- gas-phase dissociation Ir(MeCp)(C4H6)⁺ → Ir(MeCp) + 1,3-C4H6⁺, ligand: butadiene: ωB97M-V//ωB97X-D3(BJ) (remark: not checked against measurements) D(0 K) 6.75 eV
- gas-phase dissociation Ti(OiPr)4⁺ → Ti(OiPr)3 + OiPr⁺ (rearranged): ωB97M-V//ωB97X-D3(BJ) (remark: not checked against measurements) D(0 K) 1.10 eV
- gas-phase dissociation AlMe(OSiH3)⁻ → Al(OSiH3) + CH3⁻: ωB97M-V//ωB97X-D3(BJ) (remark: not checked against measurements) D(0 K) 2.51 eV
- the gas-phase dissociation AlCl3(CO)⁺ → AlCl2(CO)⁺ + Cl: ωB97M-V//ωB97X-D3(BJ) (remark: not checked against measurements) D(0 K) 1.25 eV
- gas-phase cleavage of Zr(SH)4⁺ into Zr(SH)3 and SH with charge retention on SH: ωB97M-V//ωB97X-D3(BJ) (remark: not checked against measurements) D(0 K) 5.04 eV
- gas-phase dissociation CH2NHMe⁺ → CH3NHCH⁺ + H, parent molecule: methylaminomethyl radical: ωB97M-V//ωB97X-D3(BJ) (remark: not checked against measurements) D(0 K) 5.02 eV
- gas-phase decomposition of the BCl(NH2)⁻ anion to NH2⁻ and neutral BCl: ωB97M-V//ωB97X-D3(BJ) (remark: not checked against measurements) D(0 K) 4.07 eV
- gas-phase dissociation TaO(OMe)3⁻ → TaO(OMe)2 + OCH3⁻: ωB97M-V//ωB97X-D3(BJ) (remark: not checked against measurements; the ion is at best metastable) D(0 K) 3.21 eV
- gas-phase dissociation ZrCpF⁻ → ZrCp + F⁻: ωB97M-V//ωB97X-D3(BJ) (remark: not checked against measurements; a ground state's spin is unsure) D(0 K) 4.07 eV
- the gas-phase dissociation tBu-dad⁻ → (CH3)3CNCHCHN + tBu⁻, parent molecule: 1,4-di-tert-butyl-1,4-diazabutadiene: ωB97M-V//ωB97X-D3(BJ) (remark: not checked against measurements) D(0 K) 3.48 eV
- gas-phase dissociation PCl2(NEt2)⁻ → PCl2⁻ + NEt2: ωB97M-V//ωB97X-D3(BJ) (remark: not checked against measurements) D(0 K) 2.28 eV
- the gas-phase dissociation AlCl(NEtMe)⁺ (rearranged) → Al(NEtMe)⁺ + Cl: ωB97M-V//ωB97X-D3(BJ) (remark: not checked against measurements) D(0 K) 4.35 eV
- gas-phase bond cleavage in RuCl3(NH2)⁻ yielding RuCl2(NH2) + Cl⁻: ωB97M-V//ωB97X-D3(BJ) (remark: not checked against measurements; a ground state's spin is unsure) D(0 K) 2.42 eV
- reaction CH2SiH3⁺(g, rearranged) → SiH3CH(g) + H⁺(g), parent molecule: silylmethyl radical: ωB97M-V//ωB97X-D3(BJ) (remark: not checked against measurements) D(0 K) 10.97 eV
- gas-phase dissociation AlMe(acac)⁺ → AlMe + acac⁺ (rearranged), acac: acetylacetonato: ωB97M-V//ωB97X-D3(BJ) (remark: not checked against measurements) D(0 K) 7.41 eV
- gas-phase dissociation NHEt⁻ → MeCH=NH + H⁻, parent molecule: ethylaminyl radical: ωB97M-V//ωB97X-D3(BJ) (remark: not checked against measurements) D(0 K) 0.88 eV